First-principles data

compound & space group & system & theory & calculated E$_{g}$ [eV] \\
\hline
Au$_{2}$In$_{2}$Bi & #164 & - & PBEsol & 0.00 \\
LiTlCl$_{4}$ & #12 & - & rev-vdW-DF2 & 1.82 \\
Hf$_{4}$Ga$_{2}$BC & #160 & superlattice, 2/2 stacking & r²SCAN & 0.00 \\
TaNbN2 & Pmma & 1 + 1 superlattice & HSE06 & 0.00 \\
HfZrW$_{2}$Si$_{2}$ & #42 & - & HSE06 & 0.00 \\
Zr6CdIn & Pm-3 & 1 + 1 superlattice & HSE12 & 0.00 \\
LaPdGe$_{2}$Si & #107 & - & HISS+SOC & 0.00 \\
SrCaAg$_{2}$AsP & #156 & superlattice, 1/1 stacking & HSEsol & 0.65 \\